DFT results

Within RPBE//r2SCAN+rVV10, the reaction PH3(g) → PH2* + H* (dissociative adsorption; PH2 goes to the Si rest atom and H to the Si adatom) at an adatom and the nearest rest atom (bare Si and bare Si) on clean Si(111)-2×2 with adatoms (1.54 nm² cell) (remark: r2SCAN+rVV10 missed its lab check on barriers; the path was followed in a higher electronic state; the surface has already gained unpaired spins) is found to have an activation barrier (from the adsorbed state) of 0.12 eV. The etch step (*O)3Hf(OH) + HF(g) + H2O(g) → (*O)3HfF + H2O(g) + H2O(g) (HF replacing OH, with H2O as the proton's relay; Hf in place of the reacting Si atom) on hydroxylated (101) face of α-cristobalite (SiO2) bearing 4.9 Q³ silanols per nm² (1.63 nm² cell) was studied in rev-vdW-DF2//r2SCAN+rVV10 (remark: r2SCAN+rVV10 missed its lab check on barriers; a barrierless path may exist; the saddle may be that of another motion), where its activation barrier (from an intermediate) equals 0.63 eV, its transition-state energy (relative to the separated reactants) equals -1.44 eV, its reverse barrier (from an intermediate) equals 0.70 eV and its overall barrier (largest rise from any state to a later one, desorption included) equals 1.61 eV.